HfS$_{2}$ (P-3m1) with 2.08% As substitution for S (6.2×10²⁰ cm⁻³), layered bulk crystal, periodic neutral dopants, pristine r2SCAN+rVV10 cell, no SOC | HSE06 on r²SCAN+rVV10 geometries (remark: not checked against measurements; the valence band edge is ill-defined) | shift on doping of the lowest level into which the valence band edge splits (minority spin) -0.145 eV | spectral weight of the lowest level into which the valence band edge splits (minority spin) 53 % | shift on doping of the second-lowest level into which the valence band edge splits (minority spin) 0.066 eV | spectral weight of the second-lowest level into which the valence band edge splits (minority spin) 21 % | shift on doping of the third-lowest level into which the valence band edge splits (minority spin) 1.133 eV | spectral weight of the third-lowest level into which the valence band edge splits (minority spin) 18 %
aqueous H$_{2}$O$_{2}$ etch step on an oxidized Zr nitride surface (cluster ZrF$_{3}$-NH$_{2}$, Zr-N bond broken, O-O bond kept), 3 additional explicit waters, etchant concentration 1 mol/L, via initial coordination of the entering group to the metal | PBE0-D3(BJ)/SMD//B3LYP-D4 (remark: this method missed its lab check; the metal has fewer neighbors than in many solids, so may react far more easily than its film; the metal may hold too few waters; ωB97M-V's barriers on metals are below measured ones) | Gibbs energy barrier at 25 °C (largest rise from the reactants or any minimum reached first) 57.1 kJ/mol | log10 of the Eyring rate per bond in s⁻¹ (25 °C, 1 mol/L of etchant) 2.8
Zn_Ta in a-Ta$_{50}$N$_{32}$O$_{18}$, average over sites | r2SCAN meta-GGA (remark: not checked against measurements; a learned potential made the glass) | substitution energy (against bulk Zn and bulk Ta) 1.04 eV
pristine Pd(111), ordered monolayer of the phosphonic acid C18H39O3P (R-PO(OH)2 → RPO3H* + ½ H2, R = octadecyl), surface density 3.81 molecules per nm², 1 in each cell | rev-vdW-DF2 (remark: r2SCAN+rVV10's magnetism here may be an artefact) | number of gauche bonds in the tails 0 per cell | mean number of bonds to the surface 2 per molecule | mean bond length from the molecule's O to the surface's Pd 2.13 Å